With DFT (r2SCAN), we obtain for V at the fcc Cu Σ5 (310)[001] symmetric tilt GB (Cu substitutional site, 2.1 Å off the boundary plane, 1 solute/0.81 nm²) (remark: this method missed its lab check) an energy change on moving the solute from a substitutional site in bulk Cu to the segregation site of -0.11 eV.